Task: estimate the transition-state theory on rev-vdW-DF2//r²SCAN+rVV10 (no better than guessing on published processes) result for the initial uptake of RuO4 with no inhibitor on clean Ru(101̄0) vs. amorphous SiO₂ with 4.1 OH/nm² (at 10 Pa precursor) (remark: this method missed its lab check on sticking probabilities; first steps on ideal surfaces, not a film's selectivity; one patch of a glass that a learned potential made; the limits are for a further step that takes 1 s or no time; the slab has a lower form; this approach missed its lab check on selectivity; uptake on Ru(10-10) may be too high).
Answer: lower bound on the uptake rate on Ru(101̄0) relative to that on SiO₂ at 150 °C, as log10 12.2, lower bound on the uptake rate on Ru(101̄0) relative to that on SiO₂ at 250 °C, as log10 10.7, lower bound on the uptake rate on Ru(101̄0) relative to that on SiO₂ at 350 °C, as log10 9.6, upper bound for the uptake rate on Ru(101̄0) relative to that on SiO₂, as log10, at 150 °C 24.7, upper bound for the uptake rate on Ru(101̄0) relative to that on SiO₂, as log10, at 250 °C 23.1 and upper bound for the uptake rate on Ru(101̄0) relative to that on SiO₂, as log10, at 350 °C 21.9